Computed values

Formula & Symmetry & Method & Result \\
\hline
Ag-Ga compound Ag₃Ga & Imm2, no. 44 & r2SCAN & interband ε2 (3 eV) 4.7; interband ε2 (5 eV) 4.1 \\
barium gallium antimonide (Ba₂GaSb₂) & C2/m, no. 12 & r2SCAN+rVV10 & mean Bader basin volume (Ba) 29.8 Å³; mean Bader basin volume (Ga) 24.9 Å³; mean Bader basin volume (Sb) 44.7 Å³ \\